DFT results

With DFT-PBEsol, we obtain for Po2SO3 [No. 224] (remark: doubtful: the cell and its end members may not have kept one structure) an energy of mixing ΔE_mix (reference states: PoO2 and PoS2, both in space group Fm-3m) of 365.5 meV per atom. With PET-MAD-S 1.6 (machine-learned potential), we obtain for Po4S5O3 [No. 215] (remark: doubtful: the cell and its end members may not have kept one structure) an energy of mixing ΔE_mix (reference states: PoO2 and PoS2, both in space group Fm-3m) of 328.8 meV per atom.